| formula | symmetry | case | method | remark | result |
|---|---|---|---|---|---|
| Hf5AlSn2 | C2/c, no. 15 | neutral vacant aluminum site (Va(Al)), 32 atoms per supercell | r2SCAN+SOC | - | density of states N(E) averaged over approximately EF ± 0.4 eV 0.876 states/eV per atom |
| InBi | P4/nmm, no. 129 | platinum substituting for indium (Pt(In)), 1 of 16 replaced | r2SCAN meta-GGA | doubtful: it relaxed to a cell whose proportions differ from the given one's by over 8% | density of states N(E) averaged over approximately EF ± 0.4 eV 0.342 states/eV per atom |
| La8As4SbP3 | I4/mmm, no. 139 | - | r2SCAN meta-GGA | - | formation energy from the elements -1.79 eV/atom |
| Cs2TcF6 | P-3m1 | (11-20) surface, 12.4 Å film | r2SCAN meta-GGA | - | theoretical band-gap energy 0.00 eV |